TaRhGe in Pnma, (010) surface, 7.7 Å film
functional: WC
remark: doubtful: it includes the strain energy of another functional's geometry
surface energy γ: 2.67 J m-2

Fe₂Al in I4/mmm, no. 139, (101)-oriented surface, 13.6 Å thick layer
functional: DFT-r2SCAN
surface energy γ: 2.31 J m-2

SrZnOTe in P6₃mc, no. 186, (112̄0)-oriented surface, 8.3 Å thick layer
functional: DFT-HSE06
surface energy γ: 0.42 J m-2

α-Rb₂Te, (010)-oriented surface, 11.0 Å thick layer
functional: DFT-r2SCAN
surface energy γ: 0.23 J m-2

Co₃Ag₂Al in C2/m, no. 12, (100)-oriented surface, 4.1 Å thick layer
functional: DFT-r2SCAN
remark: doubtful: it includes the strain energy of another functional's geometry
surface energy γ: 1.59 J m-2

MoAlN2 in P3m1, (11-20) surface, 6.0 Å film
functional: DFT-r2SCAN
surface energy γ: 1.25 J m-2

L10 AuCu in P4/mmm, (101) surface, 6.6 Å film
functional: DFT-PBEsol
surface energy γ: 1.25 J m-2

Hf₃ZnGa₃ in C2/m, no. 12, (100)-oriented surface, 9.5 Å thick layer
functional: DFT-HSE06
remark: doubtful: it includes the strain energy of another functional's geometry
surface energy γ: 1.85 J m-2

Ru₂Si in Pnma, no. 62, (010)-oriented surface, 6.0 Å thick layer
functional: DFT-PBEsol
surface energy γ: 2.57 J m-2

VMo4 in C2/m, (010) surface, 6.6 Å film
functional: rMS-RPBEl
remark: doubtful: it includes the strain energy of another functional's geometry
surface energy γ: 3.12 J m-2

Y₃ScAl₄ in P4/mmm, no. 123, (110)-oriented surface, 12.4 Å thick layer
functional: DFT-PBEsol
surface energy γ: 1.28 J m-2

CuAl2-type Ta₂Ni in I4/mcm, no. 140, (100)-oriented surface, 6.2 Å thick layer
functional: mBEEF
remark: doubtful: it includes the strain energy of another functional's geometry
surface energy γ: 2.83 J m-2